compound	symmetry	system	theory	Q_Bader(Er), q = +1 [e]
orthorhombic SrBi2Ta2O9	Cmc21	Er_{Sr}	DFT (r2SCAN)	2.24